{"formula": "Fr3Fe2Cl8", "sg": "C2/m", "xc": "HSE06", "sizes of the largest moments within atomic spheres (Fe) [μB]": 3.75}
{"formula": "MnPaCl6", "sg": "P-31m", "xc": "HSE06", "sizes of the largest moments within atomic spheres (Mn) [μB]": 4.49, "sizes of the largest moments within atomic spheres (Pa) [μB]": 0.89}
{"formula": "NbVO4", "sg": "C2/c", "xc": "HSE06", "sizes of the largest moments within atomic spheres (V) [μB]": 1.50}
{"formula": "NiAuTe4", "sg": "P2/m", "xc": "HSE06", "sizes of the largest moments within atomic spheres (Ni) [μB]": 1.04}